Within r2SCAN+rVV10, the ligand transfer F* + BCl3 → Cl* + BFCl2, which hands Cl to a top Si atom (originally bonded to 3 O and 1 F) on α-cristobalite SiO$_{2}$(101) with an F coverage of 4.9 nm⁻² (1.63 nm² slab cell) is found to have a Bader charge of the reacting Si atom in the activated complex of 3.31 e, a Bader charge of the reacting F atom in the activated complex of -0.88 e, a Bader charge of the reacting B atom in the activated complex of 2.17 e and a Bader charge of the reacting Cl atom in the activated complex of -0.67 e.